Computed values

Formula & System & Theory & Remark & Result \\
\hline
Cl diffusion along the Σ11 symmetric tilt grain boundary of fcc Ir with boundary plane (113) and tilt axis [1$\bar{1}$0] & - & PBEsol & the same calculation in r2SCAN missed its lab check & energy of substitutional Cl relative to the lowest-energy Cl configuration there 0.00 eV; energy of substitutional Cl paired with an Ir-site vacancy, relative to the lowest-energy Cl state there 0.26 eV \\
hydroxylated wurtzite-structure ZnO(10$\bar{1}$0) slab with 3.0 on-top OH, 3.0 bridging OH and 3.0 H$_2$O per nm² & reaction O-H* + AlCl3 → O-AlCl2* + HCl (first ligand exchange), 1.34 nm² cell & RPBE//r2SCAN+rVV10 & r2SCAN+rVV10 missed its lab check on barriers; other bonds change too & transition-state energy relative to an intermediate 0.71 eV; ΔE$_{TS}$ with reactants at infinite separation as reference -0.75 eV; reverse barrier height with respect to an intermediate 0.57 eV; overall activation energy, largest rise from any state to a later one, with desorption included 0.71 eV \\
gaseous Ni(Me-amd)2 & name: bis(N,N'-dimethylacetamidinato)nickel & ωB97X-D3(BJ) & - & ZPE correction 7.186 eV \\
amorphous HfO2 with 6.7 OH per nm² & band of the symmetric Hf-O stretch of OH bonded to two Hf (mixed with the Hf-O stretch of OH bonded to Hf; one mode per cell) at the reacting site before the step O-H* + HfCl4 → O-HfCl3* + HCl, 1.2 nm² cell & PBEsol & one small patch, and a learned potential made the glass & mean length of the bonds involved in the stretch 2.109 Å \\
a Si dangling bond (backed by two O and one Si) near the interface of SiO2 on Si(111) & 1.4 Å into the amorphous SiO2 from interface 1, total charge 0, reaction: Si• + HF → Si-F + H & r2SCAN+rVV10 & one path at one site in one model; not checked against measurements & ΔE$_{rxn}$ (separated reactants → separated products) -0.75 eV \\
amorphous oxide with a metal composition of In:Ga:Zn = 2:3:1 & O atom (neighbours Ga at 1.87 Å (which has 4 O), Ga at 1.91 Å (3 O), In at 2.24 Å (6 O); 5.46 Å from the defect) at an O vacancy holding one H (charge 0; as H on metal; the missing O was bonded to 1 In, 2 Ga and 1 Zn; nearest metals Ga at 1.8 Å, Ga at 2.2 Å, In at 2.4 Å, Zn at 2.9 Å and Ga at 3.6 Å) & r2SCAN & not checked against measurements; a learned potential made the glass; it may ionize in a larger cell; this form is never the stable one in HSE06 & contact hyperfine parameter for O-17 -84.0 MHz; smallest-magnitude principal value of the ¹⁷O hyperfine tensor -76.0 MHz; ¹⁷O hyperfine principal value (intermediate in magnitude) -77.0 MHz; largest-magnitude ¹⁷O A-tensor principal component -99.0 MHz \\
gas-phase abstraction Ir(Me-amd)(CO)$_2$ + Cl → Ir(CH$_3$NC(CH$_3$)NCH$_2$)(CO)$_2$ + HCl & Me-amd: N,N'-dimethylacetamidinate & PW6B95-D3(BJ)//ωB97X-D3(BJ) & the same calculation in ωB97M-V missed its lab check on transition metals' reaction enthalpies & Δ$_r$H(298 K) -68.7 kJ/mol \\
cyclo-CH$_2$CH$_2$CH$_2$CH$_2$CH$_2$CH$_2$CHCH adsorbed on Rh(100) & - & rev-vdW-DF2 & - & minimum bond length from adsorbed-species carbon to surface rhodium 2.14 Å; minimum bond length from adsorbed-species hydrogen to surface rhodium 1.96 Å; C–H bond distance in the adsorbate 1.15 Å; max. C-C bond length (adsorbate) 1.54 Å \\